Calculated properties

YPdSb [P63mc, no. 186] | r²SCAN | mean atoms-in-molecules (AIM) charge on Y 1.72 e | mean atoms-in-molecules (AIM) charge on Pd -0.93 e | mean atoms-in-molecules (AIM) charge on Sb -0.79 e
Zr4Al11Si [Pmmm, no. 47] | r²SCAN | mean atoms-in-molecules (AIM) charge on Zr 0.86 e | mean atoms-in-molecules (AIM) charge on Al -0.17 e | mean atoms-in-molecules (AIM) charge on Si -1.56 e
Er3Ru2Ge3 [Cmcm, no. 63] | r²SCAN | mean atoms-in-molecules (AIM) charge on Er 1.55 e | mean atoms-in-molecules (AIM) charge on Ru -1.03 e | mean atoms-in-molecules (AIM) charge on Ge -0.87 e
CuMgGeO4 [Imma, no. 74] | r²SCAN+U | mean atoms-in-molecules (AIM) charge on Cu 1.21 e | mean atoms-in-molecules (AIM) charge on Mg 1.75 e | mean atoms-in-molecules (AIM) charge on Ge 2.51 e | mean atoms-in-molecules (AIM) charge on O -1.37 e
RaBiAtO6 [P312] | r²SCAN | mean atoms-in-molecules (AIM) charge on Ra 1.74 e | mean atoms-in-molecules (AIM) charge on Bi 2.58 e | mean atoms-in-molecules (AIM) charge on At 2.73 e | mean atoms-in-molecules (AIM) charge on O -1.18 e
Na4AgBr5 [R-3m, no. 166] | r²SCAN+rVV10 | mean atoms-in-molecules (AIM) charge on Na 0.87 e | mean atoms-in-molecules (AIM) charge on Ag 0.53 e | mean atoms-in-molecules (AIM) charge on Br -0.80 e
Ti3NiPd2 [Cmmm, no. 65] | r²SCAN | mean atoms-in-molecules (AIM) charge on Ti 1.24 e | mean atoms-in-molecules (AIM) charge on Ni -1.16 e | mean atoms-in-molecules (AIM) charge on Pd -1.28 e
CsPb2CrBr8 [P-1, no. 2] | r²SCAN+U+rVV10 | mean atoms-in-molecules (AIM) charge on Cs 0.87 e | mean atoms-in-molecules (AIM) charge on Pb 1.21 e | mean atoms-in-molecules (AIM) charge on Cr 1.49 e | mean atoms-in-molecules (AIM) charge on Br -0.60 e